[r2SCAN+rVV10] PH₃ on an initially clean (111) surface of Cu₂O, adsorbed as the whole molecule, 0.81 per square nanometre (remark: distant slab atoms move, so it may depend on the cell's size; the surface is metastable, as it has a lower form): shortest P-Cu bond length between adsorbate and surface = 2.13 Å, largest change in P-H bond length on adsorption = -0.010 Å